Computed values

inward transport of carbon atoms at the (111)-oriented iridium surface, 1.7 × 10¹⁴ C atoms/cm², from the preferred adsorption site to the preferred site up to 2.15 Å below the surface
functional: rev-vdW-DF2 + harmonic transition-state theory
log10 of the rate coefficient in 1/s at 200 °C: -5.9
log10 of the rate coefficient in 1/s at 300 °C: -2.6
log10 of the rate coefficient in 1/s at 400 °C: -0.3

isolated neutral Se–Hf atom pair, lowest-energy state found, zero impact parameter, as a function of c.m. collision energy
functional: scalar-relativistic MP2
remark: not checked against measurements; lacks spin-orbit coupling, which matters here
closest-approach distance at 1 eV: 1.771 angstrom
closest-approach distance at 3 eV: 1.721 angstrom
closest-approach distance at 10 eV: 1.602 angstrom
closest-approach distance at 30 eV: 1.415 angstrom
closest-approach distance at 300 eV: 0.903 angstrom

isolated neutral B–Se atom pair, lowest state found, E(AB) − E(A) − E(B)
functional: scalar-relativistic PBE0
remark: not checked against measurements
interaction energy at a separation of 0.8 Å: 81.65 eV
interaction energy at a separation of 0.9 Å: 51.29 eV
interaction energy at a separation of 1 Å: 30.86 eV
interaction energy at a separation of 1.1 Å: 17.02 eV
interaction energy at a separation of 1.2 Å: 7.866 eV
interaction energy at a separation of 1.3 Å: 2.011 eV

SrIrGe₃ [I4mm, No. 107], at the r2SCAN equilibrium geometry
functional: LAK + Boltzmann transport with a constant mean free path
remark: not checked against measurements
[ρ(B) − ρ(0)]/ρ(0) (orbital, B ⊥ J, mean of three axes, Bλ = 100 T nm): 0.70 %
[ρ(B) − ρ(0)]/ρ(0) (orbital, B ⊥ J, mean of three axes, Bλ = 1000 T nm): 28 %
orbital Δρ∥/ρ0 averaged over three axes at Bℓ = 100 T·nm: 0.27 %
orbital Δρ∥/ρ0 averaged over three axes at Bℓ = 1000 T·nm: 9.9 %

tantalum(III) nitride (TaN) [P6̄m2, No. 187], interstitial fluorine (Fᵢ) diffusion, along the fastest direction [001], p(F₂) = 1 bar, assuming a dilute solution and no compound formation
functional: r²SCAN+rVV10 + harmonic transition-state theory on rescaled r²SCAN geometries and vibrations
remark: not checked against measurements; a lower path may have been missed
log10 permeability in atoms/(m·s) at 100 °C: -45.0
log10 permeability in atoms/(m·s) at 400 °C: -17.0
log10 permeability in atoms/(m·s) at 800 °C: -4.0

amorphous In-Zn oxide (In:Zn = 1:5), Zn atom (bonded to 4 O at 1.92 to 2.23 Å), defect-free, quenched sample 2
functional: LAK on r²SCAN geometries
remark: such values missed their lab check; a learned potential made the glass
electric quadrupole interaction constant C_Q(⁶⁷Zn): 23.0 MHz

gaseous BCl2(NSi2H6)⁻, doublet, anion of: dichloro(disilylamino)borane
functional: ωB97X-D3(BJ)
remark: the ion is at best metastable
B Hirshfeld charge: -0.03 e
minimum Hirshfeld charge on a single Cl atom: -0.26 e
highest q_Hirshfeld among the Cl atoms: -0.24 e
Hirshfeld charge on the disilylamido ligand: -0.47 e
net Hirshfeld spin population at the B site: 0.57
lowest Hirshfeld spin population on a single Cl atom: 0.10

gas-phase reaction [GaMe2(OEt)]2 → 2 GaMe2(OEt)
functional: PBE0-D3(BJ)
remark: not checked against measurements
reaction enthalpy for dissociation at 298 K: 183.9 kJ mol⁻¹
entropy of reaction, ΔS_rxn (T = 298 K, P = 1 bar): 216 J/(mol K)

SiH₃(NiPr₂) on Si-CH₃-terminated α-cristobalite SiO₂(101) (4.9 Si-CH₃ per nm²), intact molecule, surface coverage 0.61 nm^-2
functional: r²SCAN+rVV10
distortion energy of the surface on adsorption: 0.01 eV
E(adsorbate in adsorbed geometry) − E(relaxed free adsorbate): 0.01 eV
interaction energy of adsorbate and substrate frozen in their adsorbed geometries: -0.44 eV
E_ads,nl (nonlocal dispersion part of the adsorption energy): -0.33 eV

w-Al₀.₇₅Sc₀.₂₅N:La with La at 8.33% of cation sites, (0001) layer biaxially strained by +2%, one quasi-random Al₃₂Sc₁₂La₄N₄₈ structure, one polar domain
functional: DFT (r2SCAN)
remark: the same calculation in r2SCAN+rVV10 missed its lab check
effective d33 of a film clamped by its substrate, along the film normal: 13.38 pm/V

RuH(CO)⁺ + CO + 2e⁻ channel in electron ionization of gas-phase RuH(CO)₂
functional: ωB97M-V//ωB97X-D3(BJ)
remark: not checked against measurements
thermochemical reaction threshold ΔE(0 K): 9.42 eV

KAu₄In₂ [I4/mcm, No. 140], at the r2SCAN equilibrium geometry
functional: r²SCAN+SOC
Sharvin conductance per unit area through the (001) plane: 0.541 ×10¹⁵ S/m²
Sharvin conductance per unit area through the (100) plane: 0.269 ×10¹⁵ S/m²
Sharvin conductance per unit area through the (110) plane: 0.262 ×10¹⁵ S/m²
Sharvin conductance per unit area through the (101) plane: 0.447 ×10¹⁵ S/m²
Sharvin conductance per unit area through the (111) plane: 0.403 ×10¹⁵ S/m²

Si-O hydrolysis step in the dissolution of borosilicate glass by liquid water (cluster model SiF₃-OB(OH)₂), extra explicit H2O: 3, medium: pure water, mechanism: associative
functional: ωB97M-V/SMD//B3LYP-D4
remark: this method missed its lab check
gas-phase electronic term ΔE‡_gas of the Gibbs energy of activation at 25 °C: -4.8 kJ mol⁻¹
continuum solvation component of the Gibbs free energy barrier at 25 °C: -11.7 kJ mol⁻¹
ΔZPVE term in ΔG‡ (25 °C): 4.3 kJ mol⁻¹
thermal enthalpy contribution to the Gibbs free energy of activation at 25 °C: 2.4 kJ mol⁻¹
-TΔS term in the Gibbs free energy barrier at 25 °C: 38.5 kJ mol⁻¹

reaction Al(C₂H₅)₃I* + TaI₄* → Al(C₂H₅)₂I* + Ta(C₂H₅)I₄* on the Al-terminated Al₃Ta(110) surface
functional: harmonic transition-state theory on r²SCAN+rVV10//rev-vdW-DF2
remark: the same calculation in rev-vdW-DF2 missed its lab check on barriers
log10(kf/s⁻¹) at 200 °C, per site at unit coverages: -4.6
log10(kf/s⁻¹) at 300 °C, per site at unit coverages: -1.8
log10(kf/s⁻¹) at 400 °C, per site at unit coverages: 0.2
log10 kb (s⁻¹ per site, unit coverages) at 300 °C: 1.9

gaseous CoCl(CO)2, name: dicarbonylchlorocobalt
functional: ωB97M-V//ωB97X-D3(BJ)
remark: spin-contaminated
Co(3d) character of the attached electron's orbital at the anion's equilibrium geometry: 89 %
Co(4s) character of the attached electron's orbital at the anion's equilibrium geometry: 10 %
root-mean-square (RMS) radius of the orbital occupied by the extra electron in the geometry-optimized anion: 1.0 angstrom

elemental rhodium (Rh) [Fm3̄m, No. 225], H interstitial at the 1/2⟨110⟩ edge dislocation, Burgers vector b = 1/2⟨110⟩, ξ = ⟨112⟩, glide on (111), linear defect density of 1 per 9.3 Å
functional: DFT (PBEsol)
nearest-neighbor distance of H at the dislocation core: 1.87 angstrom
net charge of H at the dislocation core from Löwdin population analysis: -0.12 e
distance r from the core center, most stable site: 4.9 angstrom
ΔV/V (Voronoi) of its most favorable site in the clean core: 5.6 %

isolated neutral Y–Hg atom pair, spin treatment: unrestricted, state: lowest found
functional: scalar-relativistic MP2
remark: unlike r2SCAN's
number of unpaired electrons (nα − nβ) at r = 0.4 Å: 1
number of unpaired electrons (nα − nβ) at r = 2.4 Å: 1

amorphous In-Zn mixed oxide with a molar In-to-Zn ratio of 1:1, Zn atom (bonded to 4 O; 3.44 Å from the defect) at interstitial H (charge +1; as a hydroxyl; nearest metals In at 2.3 Å, Zn at 2.5 Å, In at 2.6 Å, In at 2.6 Å and In at 2.9 Å)
functional: LAK on r²SCAN geometries
remark: such values missed their lab check; a learned potential made the glass
electric quadrupole interaction constant C_Q(⁶⁷Zn): 33.0 MHz

aqueous Si(OH)F₂-OSiH₃ + H₂F₃⁻ reaction (Si–O cleavage, SiO₂ cluster model), 1 M etchant, 3 more waters treated explicitly, associative channel
functional: LC-ωPBE-D3(BJ)/SMD//B3LYP-D4
remark: this method missed its lab check; the change with temperature is unreliable
log10 of the per-bond transition state theory rate in s⁻¹ at 80 °C in 1 M etchant: 6.5

bare NiSi (010) substrate (Pnma axes, b < a, c), Mo atom (in C5MoO5; bonded to 5 C, and to Si and 2 Ni of the surface) of reacted Mo(CO)6 (split into C5MoO5 (on Ni and Si) and CO (on Ni)), at a coverage of 0.89/nm²
functional: RPBE ΔSCF on r²SCAN+rVV10 geometries
remark: its lab check passed, but had no case like this; the thin slab distorts; the surface is metastable, as it has a lower form; its calibration, in a metal, may not carry over; other products may be lower; less sure for a transition metal in a compound
Fermi-referenced Mo 3d5/2 XPS binding energy calibrated to a single measured peak: 228.12 eV

hydroxylated monoclinic ZrO2(-111), with 4.5 bridging OH per nm², surface O atom (bonded to 3 Zr, and to Zr of the adsorbate; 0.9 Å below the adsorbate-free surface's top heavy atom) beside the adsorbed product of the step O-Zr(C5H5)(NMe2)2* + H2O → O-Zr(C5H5)(NMe2)(OH)* + HNMe2 (earlier: ZrCp(NMe2)3 binds at O-H and loses NMe2 as HNMe2), coverage 0.75 per nm²
functional: r²SCAN ΔSCF on r²SCAN+rVV10 geometries
remark: its lab check passed, but had no case like this; the product may have lower forms
oxygen 1s ionisation energy referred to the adsorbate-free surface's vacuum level after calibration against a single measured line: 534.60 eV
O 1s core-level shift with respect to the substrate line: -0.07 eV
O 1s CLS in the initial-state approximation, relative to the substrate peak: -0.03 eV
screening component of the substrate-referenced oxygen 1s binding-energy shift: -0.04 eV

monoclinic P21/c Hf₀.₅Zr₀.₅O₂ with 6.25% cation-site Y doping and 1.56% of O sites vacant for charge compensation, film constrained in plane to the (111) net of the polar phase, biaxially strained by +3%, own lowest-energy orientation, alloy modeled by one Hf₁₅Zr₁₅Y₂O₆₃ SQS
functional: DFT (PBEsol)
remark: not checked against measurements
smallest pseudocubic lattice constant: 4.998 angstrom
intermediate pseudocubic lattice constant: 5.158 angstrom
longest pseudocubic lattice parameter: 5.343 angstrom

Hf₂Si₂O₅N₂ in the amorphous state, reaction Hf-N + H2O → Hf-OH + H-N of one molecule with one Hf-N bond, single typical bond, r = 2.08 Å, nearest neighbors 5 O + 2 N for the attacked Hf and 1 Si + 2 Hf for the leaving N, θ = 106° and 122° to the bond at that N
functional: r²SCAN+rVV10
remark: barely checked against measurements; a learned potential made the glass; other bonds change too; probably about 0.2 eV too low, to judge by coupled cluster on molecules; the search is unsure in glasses with a metal; includes the molecule's move from another atom, where it may react more easily; the attacked bond doesn't fully break
E_act with respect to the molecule's most favorable state next to the bond: 1.67 eV

cubic calcium difluoride, lithium interstitial defect (Liᵢ)
functional: hybrid DFT (HSE06)
remark: this charge state isn't settled
nearest-neighbor Li-F distance (charge state +1): 2.19 angstrom